Calculated properties

NaYOsH6 (space group No. 216), P = 8 GPa; r²SCAN (remark: without LO-TO splitting); highest Γ-point phonon frequency: 2045 cm-1
Heusler HfPd2Al; LDA (VWN); density of states N(E) averaged over approximately E_F ± 0.4 eV: 0.552 states/eV per atom
La2ZnIn3 (space group No. 8); SevenNet-0 (machine-learned potential); formation energy from the elements: -0.53 eV/atom
Pb2CrSbO6 (space group No. 12); r²SCAN; total magnetic moment per atom: 0.30 Bohr magnetons per atom